First-principles data

V3Mn2 (P4/mmm) by r2SCAN => vanadium 3d occupation number per atom 3.9, occupied V 3d band centre relative to E_F -1.78 eV, manganese 3d occupation number per atom 5.8, occupied Mn 3d band centre relative to E_F -2.40 eV
F6FeTl2 (P-1, triclinic) by r2SCAN+U => thallium 6s occupation number per atom 1.4, occupied Tl 6s band centre relative to E_F -3.82 eV, thallium 6p occupation number per atom 0.6, occupied Tl 6p band centre relative to E_F -4.32 eV, iron 3d occupation number per atom 5.5, occupied Fe 3d band centre relative to E_F -7.00 eV
Co7Sc2 (C2/m, monoclinic) by r2SCAN => scandium 3d occupation number per atom 2.0, occupied Sc 3d band centre relative to E_F -2.39 eV, cobalt 3d occupation number per atom 7.8, occupied Co 3d band centre relative to E_F -2.75 eV
Pt4Si3TaY2 (P-4m2, tetragonal) by r2SCAN => silicon 3p occupation number per atom 3.0, occupied Si 3p band centre relative to E_F -4.10 eV
Rh3Ti2Zn (P4/mmm, tetragonal) by r2SCAN => titanium 3d occupation number per atom 2.7, occupied Ti 3d band centre relative to E_F -3.13 eV, rhodium 4d occupation number per atom 8.4, occupied Rh 4d band centre relative to E_F -3.43 eV, zinc 3d occupation number per atom 10, occupied Zn 3d band centre relative to E_F -7.62 eV
Cs2P2Se6Zn (P-1, triclinic) by r2SCAN+rVV10 => cesium 5p occupation number per atom 6.0, DOS-weighted average of E − E_VBM over occupied Cs 5p states -7.74 eV, zinc 3d occupation number per atom 10, DOS-weighted average of E − E_VBM over occupied Zn 3d states -6.38 eV, phosphorus 3p occupation number per atom 3.0, selenium 4p occupation number per atom 4.7
AuCuMnZn (F-43m, cubic) by r2SCAN => zinc 3d occupation number per atom 10, occupied Zn 3d band centre relative to E_F -7.67 eV
Cs2HfLi2S4 (C2/m, monoclinic) by r2SCAN => cesium 5p occupation number per atom 5.9, DOS-weighted average of E − E_VBM over occupied Cs 5p states -8.17 eV, hafnium 5d occupation number per atom 2.5, sulfur 3p occupation number per atom 5.1, DOS-weighted average of E − E_VBM over occupied S 3p states -1.62 eV
Ac2Rb3S6Sc (C2/m, monoclinic) by r2SCAN+rVV10 => sulfur 3p occupation number per atom 4.9, DOS-weighted average of E − E_VBM over occupied S 3p states -1.06 eV
C6H14CuN8O10 (P-1) by r2SCAN+rVV10 => nitrogen 2p occupation number per atom 3.5, DOS-weighted average of E − E_VBM over occupied N 2p states -5.97 eV, hydrogen 1s occupation number per atom 0.5, DOS-weighted average of E − E_VBM over occupied H 1s states -7.32 eV
CuS6Ta2 (C2/m, monoclinic) by r2SCAN+rVV10 => copper 3d occupation number per atom 9.5, occupied Cu 3d band centre relative to E_F -3.73 eV, tantalum 5d occupation number per atom 3.6, sulfur 3p occupation number per atom 4.5, occupied S 3p band centre relative to E_F -3.45 eV
FeO4Pd (I41md, tetragonal) by r2SCAN+U => iron 3d occupation number per atom 5.6, occupied Fe 3d band centre relative to E_F -6.09 eV, palladium 4d occupation number per atom 7.8, occupied Pd 4d band centre relative to E_F -4.14 eV, oxygen 2p occupation number per atom 4.9, occupied O 2p band centre relative to E_F -3.44 eV
Sc3Sn (I4/mmm, tetragonal) by r2SCAN => scandium 3d occupation number per atom 1.9, occupied Sc 3d band centre relative to E_F -1.11 eV, tin 5s occupation number per atom 1.4, occupied Sn 5s band centre relative to E_F -7.77 eV, tin 5p occupation number per atom 3.4, occupied Sn 5p band centre relative to E_F -2.54 eV
CaSbO2Cl (Cmcm) by r2SCAN => chlorine 3p occupation number per atom 5.7, DOS-weighted average of E − E_VBM over occupied Cl 3p states -2.69 eV
CCa2GeNi6 (R-3m, rhombohedral) by r2SCAN => nickel 3d occupation number per atom 8.9, occupied Ni 3d band centre relative to E_F -2.00 eV, germanium 4s occupation number per atom 1.5, occupied Ge 4s band centre relative to E_F -9.78 eV, germanium 4p occupation number per atom 3.6, occupied Ge 4p band centre relative to E_F -3.71 eV
As2Cu2LaO4Te2 (C2/m, monoclinic) by r2SCAN => lanthanum 5d occupation number per atom 1.1, occupied La 5d band centre relative to E_F -4.69 eV, lanthanum 4f occupation number per atom 0.2, occupied La 4f band centre relative to E_F -3.53 eV, copper 3d occupation number per atom 9.8, occupied Cu 3d band centre relative to E_F -2.59 eV
CsMgPuF6 (Imma) by r2SCAN+U => fluorine 2p occupation number per atom 5.7, DOS-weighted average of E − E_VBM over occupied F 2p states -4.80 eV
Cu4Si4Tm3 (Immm, orthorhombic) by r2SCAN => thulium 5d occupation number per atom 2.4, occupied Tm 5d band centre relative to E_F -2.95 eV, copper 3d occupation number per atom 9.7, occupied Cu 3d band centre relative to E_F -3.59 eV, silicon 3p occupation number per atom 3.3, occupied Si 3p band centre relative to E_F -3.13 eV
MnRh5Zn6 (Immm) by r2SCAN => manganese 3d occupation number per atom 5.5, occupied Mn 3d band centre relative to E_F -3.33 eV, rhodium 4d occupation number per atom 8.8, occupied Rh 4d band centre relative to E_F -2.13 eV, zinc 3d occupation number per atom 10, occupied Zn 3d band centre relative to E_F -6.99 eV
Ga2Nb2Zr (P4/mbm, tetragonal) by r2SCAN => zirconium 4d occupation number per atom 3.0, occupied Zr 4d band centre relative to E_F -1.46 eV, niobium 4d occupation number per atom 4.3, occupied Nb 4d band centre relative to E_F -1.62 eV, gallium 4s occupation number per atom 1.0, occupied Ga 4s band centre relative to E_F -6.83 eV
Ag7Al3 (C2/m, monoclinic) by r2SCAN => silver 4d occupation number per atom 9.8, occupied Ag 4d band centre relative to E_F -5.45 eV, aluminum 3p occupation number per atom 2.6, occupied Al 3p band centre relative to E_F -3.65 eV
GaKO8Se2 (C2/m, monoclinic) by r2SCAN => potassium 3p occupation number per atom 6.0, DOS-weighted average of E − E_VBM over occupied K 3p states -10.46 eV, gallium 4s occupation number per atom 0.5, DOS-weighted average of E − E_VBM over occupied Ga 4s states -7.24 eV, gallium 4p occupation number per atom 0.8, DOS-weighted average of E − E_VBM over occupied Ga 4p states -5.31 eV
Rb2NaScBi2 (Ibam) by r2SCAN+rVV10 => rubidium 4p occupation number per atom 6.0, DOS-weighted average of E − E_VBM over occupied Rb 4p states -12.10 eV, scandium 3d occupation number per atom 1.6, DOS-weighted average of E − E_VBM over occupied Sc 3d states -1.11 eV, bismuth 6s occupation number per atom 1.8, DOS-weighted average of E − E_VBM over occupied Bi 6s states -9.79 eV
Mn4O8Sr (C2/m, monoclinic) by r2SCAN+U => manganese 3d occupation number per atom 4.8, DOS-weighted average of E − E_VBM over occupied Mn 3d states -4.44 eV, oxygen 2p occupation number per atom 5.0, DOS-weighted average of E − E_VBM over occupied O 2p states -3.77 eV